Simulation summary

Within r²SCAN, Ag diffusion along the coincidence interface of Rh(111) with Ti-terminated TiN(111) (matched at 16:13 surface cells, rotated by 13.9°, TiN strained by -0.4% and -0.4%) (remark: this method missed its lab check; an idealized interface; metastable, as the host can rebuild around the defect) is found to have an energy of the pair of substitutional Ag and a vacancy on Rh sites above the most stable state of Ag there of 1.32 eV.

Within ωB97M-V/SMD//B3LYP-D4, the aqueous cleavage of the Si-H bond of Si(SiH3)(SnH3)(OH)-H (a cluster model of SiGeSn) by F⁻ (3 further explicit waters, etchant at 1 mol/L, associative path) (remark: this method missed its lab check) is found to have a Gibbs energy of the reactant complex relative to the separated reactants (25 °C) of 18.8 kJ/mol, a Gibbs energy of the intermediate relative to the separated reactants (adduct, 25 °C) of 29.0 kJ/mol, a Gibbs energy of the second transition state relative to the separated reactants (Si-H breaks and 3 H transfers, 25 °C) of 88.1 kJ/mol and a Gibbs energy of the product complex relative to the separated reactants (25 °C) of -41.9 kJ/mol.